{"compound": "elementary step *SiOC(CH3)(CHC(CH3)(O)) → *acac + *Si over Ru(10-11)", "system": "acac: acetylacetonate", "method": "harmonic transition-state theory on optB88-vdW//rev-vdW-DF2", "remark": "the same calculation in rev-vdW-DF2 missed its lab check on barriers", "log10 of the forward rate constant in s⁻¹ (200 °C)": 3.2, "log10 of the forward rate constant in s⁻¹ (300 °C)": 5.1, "log10 of the forward rate constant in s⁻¹ (400 °C)": 6.4, "log10 of the backward rate constant in s⁻¹ (300 °C, per site at unit coverages)": 1.7}
{"compound": "the reaction CH2C* → CH2* + C* on Mo(111)", "method": "harmonic transition-state theory on r²SCAN+rVV10//rev-vdW-DF2", "remark": "the same calculation in rev-vdW-DF2 missed its lab check on barriers", "log10 of the forward rate constant in s⁻¹ (200 °C)": 4.5, "log10 of the forward rate constant in s⁻¹ (300 °C)": 6.0, "log10 of the forward rate constant in s⁻¹ (400 °C)": 7.1, "log10 of the backward rate constant in s⁻¹ (300 °C, per site at unit coverages)": 7.0}
{"compound": "elementary step *RhH → *Rh + *H on Rh(111)", "method": "harmonic transition-state theory on RPBE//rev-vdW-DF2", "log10 of the forward rate constant in s⁻¹ (200 °C)": 10.3, "log10 of the forward rate constant in s⁻¹ (300 °C)": 10.7, "log10 of the forward rate constant in s⁻¹ (400 °C)": 11.1, "log10 of the backward rate constant in s⁻¹ (300 °C, per site at unit coverages)": 11.7}